DFT results

When HGaO2 (α, orthorhombic, Pnma) is measured, the optical gap is 5.27 eV (direct allowed, sol-gel film on quartz annealed at 300 C, UV-VIS absorption). We ran r2SCAN on alpha-HGaO2 and found that its computed band gap is 4.32 eV.